First-principles data

In$_{2}$S$_{5}$Sb$_{6}$Se$_{6}$Te, nanosheet / rev-vdW-DF2 (remark: doubtful: it includes the strain energy of another functional's geometry) / E$_{mix}$ (reference: InSb$_{3}$Se$_{3}$Te$_{3}$ and InSb$_{3}$Se$_{3}$S$_{3}$ sheets of the same type) 20.17 meV atom⁻¹